DFT results

Q: What does r2SCAN + spin-orbit coupling give for holes in ZnGeAsP (I212121) (remark: The undoped crystal's own electrons and holes change the coefficient by 10 μV/K or more up to 10¹⁸ per cm³ at 900 K, and the second set's often at heavier doping and lower temperature too. Those values hang on the gap, and on giving electrons and holes the same relaxation time. r2SCAN usually makes a gap too narrow. HSE06 gives these bands a gap of 1.60 eV)?
A: The Seebeck coefficient α for a doping density of 1e+18/cm³ at room temperature is 446 μV K⁻¹, the Seebeck coefficient α for a doping density of 1e+19/cm³ at room temperature is 260 μV K⁻¹, the Seebeck coefficient α for a doping density of 1e+20/cm³ at room temperature is 117 μV K⁻¹ and the Seebeck coefficient α for a doping density of 1e+21/cm³ at room temperature is 41 μV K⁻¹.

Q: What does DFT (r2SCAN) give for HfSe2O6 (P21/c)?
A: The largest ω_LO among the polar modes is 916 cm-1.